Computed values

Task: estimate the PBEsol result for Co2 Ge1 Ir2 O12 Pb1 in P31m, no. 157 (remark: doubtful).
Answer: IrCoPbO6–IrCoGeO6 mixing energy (P-31m endmembers as reference) -7.112 meV/atom